Simulation summary

orthorhombic ZrHf$_3$TaCo in Imm2, #44 / DFT-PBEsol / ΔE$_f$ -0.1 eV/atom
monoclinic HfZrS$_2$Te$_2$ in C2/m, #12, two-dimensional crystal, number of layers: 1 / optB88-vdW (remark: doubtful: it includes the strain energy of another functional's geometry) / ΔE$_f$ -1.3 eV/atom
SnGe in P21 / DFT-PBEsol / ΔE$_f$ 0.1 eV/atom
Na2GaAlO4 in I-4 / MACE-MPA-0 (machine-learned potential) / ΔE$_f$ -2.4 eV/atom
monoclinic CaY$_3$Zr$_2$N$_6$ in C2/m, #12 / PET-OMAD-S (machine-learned potential) / ΔE$_f$ -1.8 eV/atom
Ti3TaC2N2 in R-3m / r2SCAN+SOC (remark: doubtful: it includes the strain energy of another functional's geometry) / ΔE$_f$ -1.4 eV/atom
tetragonal Fe$_5$Co$_3$PdNi in P4mm, #99 / hybrid DFT (HSE06) (remark: doubtful: it includes the strain energy of another functional's geometry) / ΔE$_f$ -0.3 eV/atom
Ca2AlSi in Amm2 / r2SCAN+D3(BJ)-ATM / ΔE$_f$ -0.5 eV/atom